We ran AM05 on tetragonal Mn3Fe3Co2Ni4 in P4mm and found that its DOS near E_F (about ±0.4 eV) is 1.251 states/eV per atom, its DOS spin polarization near E_F is 10.61 % and its maximum local spin moment is 2.484 μB.
When the (100) surface plane of tetragonal CaAl2Te4 in I422 (8.0 Å thin film) is calculated with PBEsol, the VBM depth below vacuum is 5.7 eV.
We ran BEEF-vdW on the (100) surface plane of tetragonal Ni6SbTe2 in I4mm (5.6 Å thin film) (remark: doubtful: the cells may differ in a second way, such as a distortion that only some of them made, so their differences needn't come from the stated change) and found that its workfunction is 4.8 eV.
When the (110) surface plane of rock salt PuTe (4.3 Å thin film) is calculated with PBEsol+SOC, the surface energy γ is 0.8 J m-2.
When the (110) surface plane of tetragonal MnCo5Ga4 in P4/mmm (6.0 Å thin film) is calculated with PBEsol, the magnetic moment is 0.4 μB per atom.
When a neutral P_Sb center (site 1 of 3) in monoclinic Ga6PAs2Sb3 in Cm (36-atom supercell, referenced to the pure elements) is calculated with LDA (remark: doubtful: it includes the strain energy of another functional's geometry), the defect formation energy is -0.2 eV.
When a C_N center (next to 3 W and 3 Y) in orthorhombic YWN2 in Pnma (1 in every 16 substituted) is calculated with r2SCAN, the ΔE_sub is 1.9 eV.
When the (110) surface of GeSiC in I41md (7.1 Å film) is calculated with r²SCAN+SOC, the VBM depth below vacuum is 5.3 eV.